Calculated properties

compound & symmetry & case & functional & remark & result \\
\hline
tetragonal Y$_2$MgGe$_2$ & P4/mbm & - & r²SCAN+rVV10 & - & electronic density of states near the Fermi level (within about 0.4 eV) 0.266 states/eV per atom \\
SnNiAu & - & thin film exposing the (001) face, thickness ≈ 12 Å, Pb substituted for the outermost Sn & LDA & doubtful & electronic density of states near the Fermi level (within about 0.2 eV) 0.645 states/eV per atom \\
rhombohedral AlGaNAs & R3m & (11$\bar{2}$0) facet, film thickness 5.3 Å & PW91 & doubtful: it includes the strain energy of another functional's geometry & surface energy γ 0.38 J/m² \\
hcp rhenium & P6$_3$/mmc & neutral H interstitial (H$_{\mathrm{i}}$), 48-site supercell, all Δμ = 0 relative to the elemental phases & PET-OMAD-S (machine-learned potential) & - & formation energy E$_f$ 0.07 eV \\